Computed values

Within HSE06-D3(BJ)//r2SCAN+rVV10, the reaction MoO2Cl2 → MoO2Cl* + Cl* at a full inhibitor layer of butanethiol (bound by BuSH + F* → C4H9S* + HF; 4.2 per nm²), less one molecule per cell, on non-crystalline HfO2 with an areal fluorine density of 6.7 atoms nm⁻² (supercell area of 1.19 nm²) (remark: not checked against measurements; one patch of a glass that a learned potential made; other bonds change too; the slab has a lower form) is found to have a reaction energy from the separated reactants to the adsorbed products of -1.11 eV.